Formula & Symmetry & System & Method & Result \\
\hline
monoclinic Cu2Hg2SiSe5 & Cc, No. 9 & - & r²SCAN+rVV10 & cell volume per atom 23 A^3/atom \\
hexagonal PdScTe3 & P63/mmc, No. 194 & - & r²SCAN+rVV10 & formation energy -0.8 eV per atom \\
monoclinic Sr3YScAs4 & P21/m, No. 11 & - & r²SCAN & theoretical E_g^dir 0.42 eV \\
tetragonal VPd5Se & P4/mmm, No. 123 & double counting: fixed, bands: pbesol, kelvin: 600 & PBEsol+DMFT at 600 K with a fixed double counting, paramagnetic & band gap of the paramagnetic state from DMFT 0.0 eV; largest long-time local moment (z component, paramagnetic DMFT) 2.04 μ_B; largest DMFT instantaneous on-site magnetic moment (z component) 2.56 μ_B \\
tetragonal CuAl2PN4 & I-42m, No. 121 & - & r²SCANh & cell volume per atom 10 A^3/atom \\
Ta2Au2Ge & P4/mbm & - & r²SCAN & density 15.25 g/cm^3; formation energy ΔE_cp relative to the most competing phases 593 meV atom⁻¹; cohesive energy per atom 4.98 eV per atom; density of states at the Fermi level 0.62 per eV per atom \\
triclinic ScVWO7 & P-1, No. 2 & - & r²SCAN+rVV10 & density 5.25 g/cm^3; formation energy ΔE_cp relative to the most competing phases 29 meV atom⁻¹; cohesive energy per atom 6.56 eV per atom \\
tetragonal TaMoCrC & P4mm, No. 99 & - & r²SCAN & formation energy -0.3 eV per atom \\